Computed values

DFT (PBE) gives Fe4Ga4Mn4Y (No. 139) a magnetization M of 0.00 μB/atom. r2SCAN+U predicts that Co3Fe2F15 (P-1) has a theoretical density of 3.45 g/cm^3 and an energy relative to competing phases of 13 meV/atom.